HSE03 predicts that a neutral barium vacancy (V_Ba) (8-fold site) in Ba2Ti2O5 (space group P4/mmm) (supercell of 36 atoms) has a density of states within about 0.4 eV of the Fermi level of 0.315 states/eV per atom.
DFT (PBEsol) gives a neutral C vacancy (next to 1 Nb and 5 Ta) in Ta3NbV2C6 (space group P4mm) (48-atom cell, from the pure elements) a defect formation energy of 0.46 eV.
SOGGA predicts that ordered PbS0.5Se0.25Te0.25 (space group R-3m) (remark: doubtful) has a hole mass (harmonic mean over directions) of 0.118 m_e.
DFT (PBEsol) predicts that Ba4IrRh3Sb4F4 (space group I-42m) has a calculated band gap of 0.00 eV.
DFT-LDA gives SnPS3 (space group R-3) a hole mass (harmonic mean over directions) of 0.642 m_e.
r2SCAN meta-GGA gives a neutral oxygen vacancy (V_O) (site 3 of 8) in Ti3SiO8 (space group Cm) (supercell of 36 atoms) a mean outward shift of the defect site's first shell of neighbours of 0.279 Å and a largest shift of a host atom of 0.289 Å.
r2SCAN meta-GGA predicts that Mn6Fe5Ge (space group Cmmm) has a net moment of 1.68 μB per atom.
optB86b-vdW predicts that a cadmium substitutional on calcium (Cd_Ca) in CaGa2O4 (space group Fd-3m) (1 out of 4) (remark: doubtful: it includes the strain energy of another functional's geometry) has a substitution energy of 3.70 eV.
rVV10 gives an ultrathin sheet of GeSbTe3 (space group R3m) (2-layer-thick film) (remark: doubtful) a work function of 5.13 eV.
r2SCAN meta-GGA predicts that a silver substitutional on germanium (Ag_Ge) (next to 6 Pd and 3 Ti) in TiPdGe (space group P-62m) (1 out of 9) has a substitution energy of 2.13 eV.
HSE06 hybrid DFT gives Rb2TeSe2 (space group Cmc2_1) a volume of 36.6 Å³ per atom.
sX-LDA predicts that an ultrathin sheet of Bi4Sb2SeTe8 (space group Cm) (thickness 1 layer) has a calculated smallest direct gap of 1.242 eV.
DFT (PBEsol) gives ordered Cs1.5K1.5H2F (space group C2) (remark: doubtful: the cell and its end members may not have kept one structure) an energy of mixing from K3H2F and Cs3H2F in the Immm structure of 19.48 meV/atom.
r²SCAN+rVV10 gives a (0001)-oriented surface of ScFe6Ge4 (space group R-3m) (d_slab = 6.5 Å) (remark: not the ground state) a work function of 5.28 eV.
r2SCAN meta-GGA predicts that ScPdNi2 (space group P4/mmm) has a density of states within about 0.4 eV of the Fermi level of 0.617 states/eV per atom, a spin polarisation near the Fermi level of -59.06 % and a largest spin moment on one atom of 0.374 μB.
r2SCAN meta-GGA predicts that PtCu3 (space group I4/mmm) has a volume of 12.5 Å³ per atom.
DFT (PBEsol) gives ordered Hf0.5Zr0.5Sb0.5As0.5 (space group P-6m2) an energy of formation of -0.95 eV per atom.
DFT-LDA gives a (100)-oriented surface of Y2AuSi2 (space group P4/mbm) (d_slab = 13.6 Å) a density of states within about 0.2 eV of the Fermi level of 0.543 states/eV per atom.
vdW-DF3-opt1 gives a (100)-oriented surface of Pd2CuIn (space group I4/mmm) (d_slab = 10.1 Å) (remark: doubtful) a work function of 4.73 eV.
HSEsol gives a (100)-oriented surface of InMnF3 (space group Ama2) (d_slab = 8.1 Å) (remark: not the ground state) an electron affinity of 2.50 eV.
DFT-LDA predicts that an ultrathin sheet of ordered WSe0.5Te1.5 (space group Pm) (4-layer-thick film) has a density of states within about 0.2 eV of the Fermi level of 0.213 states/eV per atom.
BLYP predicts that a (110)-oriented surface of Ti4AuZn (space group P4/mmm) (d_slab = 4.2 Å) has a calculated band gap of 0.00 eV.
MACE-MPA-0 (machine-learned potential) gives Cu4Hg2PbGeS6Se2 (space group Cm) a transverse speed of sound in a polycrystal of 1.679 km/s and an elastic Debye temperature of 199.3 K.
HSE06 hybrid DFT gives an oxygen substitutional on nitrogen (O_N) (site 5 of 6) in TaMo7N8 (space group Cm) (1 out of 16) a substitution energy of -1.26 eV.